rhombohedral CdCN₂(01-12)/rhombohedral CaSnF₆(01-12) stack; r²SCAN+rVV10; W_sep: 0.48 J/m²; minimum atom–atom distance between film and substrate: 2.36 Å; interfacial dipole energy: -0.30 eV
orthorhombic SrSnO₃(010) with an orthorhombic PbZrO₃(001) overlayer; r²SCAN+rVV10 with HSE06 band edges; valence band offset ΔEv (positive if lower in SrSnO₃): 1.03 eV; conduction band offset ΔEc (positive if lower in SrSnO₃): 0.99 eV